| Crystal | Symmetry | Functional | r²SCAN energy gap without spin-orbit interaction [eV] |
|---|---|---|---|
| LaOSe | #139 | r²SCAN | 1.42 |